formula	space group	system	method	mean density of states in a window of roughly ±0.2 eV centred on EF [states/eV per atom]
AgGaIn2Sc4 (10-10) surface	R-3m	7.0 Å film	DFT-r2SCAN	0.757
Ag5Cu2 (100) surface	C2/m	9.5 Å film	DFT-r2SCAN	0.293